First-principles data

According to Boltzmann equation in PET-MAD, on a structure that the potential relaxed and DFT didn't, ZnF2 (zinc difluoride) (P4_2/mnm, #136) (temperature: 300, grain: 20) has a mean phonon thermal conductivity κph at 300 K from the Peierls-Boltzmann equation with a learned interatomic potential of 7.26 W/m-K, a largest principal value of the lattice thermal conductivity tensor at 300 K (machine learning interatomic potential, phonon BTE) of 8.71 W/m-K, a lattice contribution to the thermal conductivity at 300 K, minimized over direction (Boltzmann equation, ML interatomic potential) of 6.54 W/m-K, a max-to-min anisotropy ratio of the phonon thermal conductivity at 300 K from BTE calculations with a machine-learned force field of 1.33, a direction-averaged LTC in the isotopically pure limit at 300 K (MLP-based phonon BTE) of 7.34 W/m-K and a mean frequency-normalised phonon linewidth at 300 K from MLIP-based Boltzmann transport of 3.50 %.
According to Boltzmann equation in PET-OMat, on a structure that the potential relaxed and DFT didn't, Al3 Cr1 Mg2 S8 (R-3m, #166) (temperature: 300) (remark: without scattering by spins) has a mean phonon thermal conductivity κph at 300 K from the Peierls-Boltzmann equation with a learned interatomic potential of 10.32 W/m-K, a largest principal value of the lattice thermal conductivity tensor at 300 K (machine learning interatomic potential, phonon BTE) of 12.44 W/m-K, a lattice contribution to the thermal conductivity at 300 K, minimized over direction (Boltzmann equation, ML interatomic potential) of 9.26 W/m-K, a max-to-min anisotropy ratio of the phonon thermal conductivity at 300 K from BTE calculations with a machine-learned force field of 1.34, a direction-averaged LTC in the isotopically pure limit at 300 K (MLP-based phonon BTE) of 10.42 W/m-K and an aa component of the lattice thermal conductivity tensor at 300 K (phonon Boltzmann equation, ML interatomic potential) of 9.26 W/m-K.
At the Boltzmann equation in PET-MAD, on a structure that the potential relaxed and DFT didn't level, O4 Y2 (C2/m, #12) (temperature: 300) shows a mean phonon thermal conductivity κph at 300 K from the Peierls-Boltzmann equation with a learned interatomic potential of 17.06 W/m-K, a largest principal value of the lattice thermal conductivity tensor at 300 K (machine learning interatomic potential, phonon BTE) of 18.71 W/m-K, a lattice contribution to the thermal conductivity at 300 K, minimized over direction (Boltzmann equation, ML interatomic potential) of 14.43 W/m-K, a max-to-min anisotropy ratio of the phonon thermal conductivity at 300 K from BTE calculations with a machine-learned force field of 1.30, a direction-averaged LTC in the isotopically pure limit at 300 K (MLP-based phonon BTE) of 17.07 W/m-K and a mean frequency-normalised phonon linewidth at 300 K from MLIP-based Boltzmann transport of 1.20 %.
According to Boltzmann equation in PET-MAD, on a structure that the potential relaxed and DFT didn't, La6 O12 W1 (R-3, #148) (temperature: 300) has a mean phonon thermal conductivity κph at 300 K from the Peierls-Boltzmann equation with a learned interatomic potential of 2.75 W/m-K, a largest principal value of the lattice thermal conductivity tensor at 300 K (machine learning interatomic potential, phonon BTE) of 3.12 W/m-K, a lattice contribution to the thermal conductivity at 300 K, minimized over direction (Boltzmann equation, ML interatomic potential) of 2.56 W/m-K, a max-to-min anisotropy ratio of the phonon thermal conductivity at 300 K from BTE calculations with a machine-learned force field of 1.22, a direction-averaged LTC in the isotopically pure limit at 300 K (MLP-based phonon BTE) of 2.75 W/m-K and a mean frequency-normalised phonon linewidth at 300 K from MLIP-based Boltzmann transport of 3.50 %.